DFT results

1T-titanium(IV) selenide / r2SCAN / ratio of the second-greatest to the greatest of the three principal plasma energies: 1 / share of sunlight that a flat surface absorbs: 57 % / transmittance of daylight through a film 10 nm thick: 55 % / plasmonic quality −ε1/ε2 at 633 nm: 0.20 / reflectance at 633 nm: 49 % / contrast of the reflectance between polarisations at 633 nm: 30 points
Zr₂ZnAl₃ in P6₃/mmc / r2SCAN+rVV10 / ratio of the second-greatest to the greatest of the three principal plasma energies: 0.75 / share of sunlight that a flat surface absorbs: 44 % / transmittance of daylight through a film 10 nm thick: 20 % / plasmonic quality −ε1/ε2 at 1550 nm: 0.00 / reflectance at 1550 nm: 63 % / contrast of the reflectance between polarisations at 1550 nm: 0 points
Co₃Sn₂S₂ in R3̄m / r2SCAN (remark: only rough, in a semimetal) / ratio of the second-greatest to the greatest of the three principal plasma energies: 1
NbCr2 in P63/mmc / r2SCAN / ratio of the second-greatest to the greatest of the three principal plasma energies: 0.90 / share of sunlight that a flat surface absorbs: 38 % / transmittance of daylight through a film 200 nm thick: 0.00 % / plasmonic quality −ε1/ε2 at 555 nm: 0.00 / reflectance at 555 nm: 63 % / contrast of the reflectance between polarisations at 555 nm: 1 points